crystal & symmetry & system & functional & remark & result \\
\hline
C$_3$S$_8$ & P-1 & external pressure of 1 GPa & r²SCAN & - & m$_h$* (harmonic average over directions) 1.159 mₑ \\
H$_2$Mn$_2$O$_3$ & P-3m1 & - & MS-B86bl & not the ground state & largest atomic spin magnetic moment 4.553 μ_B \\
SnNb$_7$ & I4/mmm & - & DFT-LDA & - & calculated energy band gap 0.00 eV \\
PtNb$_5$ & C2/m & - & HSE & - & compression modulus 207 GPa \\
CuAg5 & Cmmm & - & SG4 & - & calculated energy band gap 0.00 eV \\
ScCa$_2$AsO$_6$ & Fm-3m & - & SevenNet-0 (machine-learned potential) & - & volume 11.8 Å³ per atom \\
Co$_2$NiTi & P4/mmm & external pressure of 2.5 GPa & DFT-LDA & - & DOS within ~0.2 eV of E$_F$ 1.204 states/eV per atom; average Fermi velocity 2.154 10⁵ m/s; DOS spin polarization near E$_F$ -13.47 %; largest atomic spin magnetic moment 0.526 μ_B \\
ScOI & C2/m & -2% biaxial strain in the (100) plane & r2SCANh & - & calculated direct gap E$_g$,dir 3.246 eV \\
BeCaSbH & P3m1 & - & r²SCAN & - & compression modulus 56 GPa \\
Zn$_4$PbTe$_5$ & R-3m & - & vdW-DF3-opt1 & - & calculated energy band gap 0.00 eV \\
Ni$_4$CoPd$_4$ & I4/mmm & - & GGA-PBEsol & - & DOS within ~0.2 eV of E$_F$ 1.278 states/eV per atom; DOS spin polarization near E$_F$ -75.07 %; largest atomic spin magnetic moment 2.014 μ_B \\
PbCu$_2$SrSb$_2$ & P-3m1 & - & GGA-PBEsol & - & DOS within ~0.2 eV of E$_F$ 0.188 states/eV per atom; Hill-averaged shear modulus G$_H$ 28.81 GPa; VRH-averaged elastic modulus E 74.07 GPa; second-order elastic constant C$_{11}$ 115.5 GPa; second-order elastic constant C$_{12}$ 54.43 GPa; second-order elastic constant C$_{13}$ 37.46 GPa \\
Cd$_6$Mg$_2$S$_5$Se$_3$ & P3m1 & - & r2SCANh & - & calculated energy band gap 1.96 eV \\
PdPtHf$_4$ & P4/mmm & (001) in-plane biaxial strain of +0.75% & MACE-MPA-0 (machine-learned potential) & - & volume 19.5 Å³ per atom \\
Sb2SSe2 & P-3m1 & - & r2SCAN+rVV10 & - & compression modulus 36 GPa \\
CoNaRb$_2$H$_6$ & P-3m1 & - & AM05 & - & formation enthalpy -0.28 eV per atom \\
RhLaCd$_2$ & Cmcm & - & HSE & - & DOS within ~0.2 eV of E$_F$ 0.414 states/eV per atom \\
Ag3BiSe4 & I-42m & - & r²SCAN & - & volume 28.3 Å³ per atom \\
U$_2$PN$_2$ & I4/mmm & - & DFT-LDA & - & DOS within ~0.2 eV of E$_F$ 1.417 states/eV per atom; DOS spin polarization near E$_F$ -4.29 % \\
Na$_{2}$CoS$_{2}$ & Ibam & - & PET-OMat-S (machine-learned potential) & - & volume 19.9 Å³ per atom \\
SnGe3Pb6 & I-4m2 & - & PET-OMAD-S (machine-learned potential) & - & compression modulus 36 GPa \\
Pt$_3$TiTa$_4$ & Cmmm & - & GGA-PBEsol & - & DOS within ~0.2 eV of E$_F$ 0.738 states/eV per atom \\
AuPt$_3$La$_4$ & Pmm2 & - & PET-OMat-S (machine-learned potential) & - & compression modulus 77 GPa \\
In$_8$Pt$_6$Si & R-3 & - & r2SCAN+rVV10 & - & volume 19.3 Å³ per atom \\
Ni$_2$YGe$_2$ & P4/nmm & - & SOGGA11 & - & DOS within ~0.2 eV of E$_F$ 0.635 states/eV per atom \\
CoNi3TaGe & P3m1 & - & GGA-PBEsol & - & volume 12.0 Å³ per atom \\
NiIr$_6$Co$_2$ & Fmmm & in the Co$_2$Pt$_6$Ni lattice & GGA-PBEsol & - & DOS within ~0.2 eV of E$_F$ 1.201 states/eV per atom; DOS spin polarization near E$_F$ -3.58 %; largest atomic spin magnetic moment 1.402 μ_B \\
InGaO$_3$ & P2/m & - & GGA-PBEsol & - & CBM effective mass 0.23 mₑ \\
Pb$_2$Ba & P-3m1 & - & WC & - & volume 36.6 Å³ per atom \\
Pt$_5$W & Amm2 & - & r²SCAN & - & calculated density 20.86 g/cc; mean distance to the closest neighbouring atom 2.732 Å; lattice parameter a 4.556 Å; unit-cell edge length b 2.793 Å; c-axis lattice parameter 14.50 Å; average Pt-site bond length (12 nearest neighbors) 2.797 Å \\
Mo$_3$TaSe$_6$Te$_2$ & P3m1 & - & r2SCAN+D3(BJ) & - & net spin moment 0.06 μB per atom \\
Hg$_2$Zn$_3$MgTe$_6$ & C2 & - & PET-OMAD-S (machine-learned potential) & - & volume 30.9 Å³ per atom \\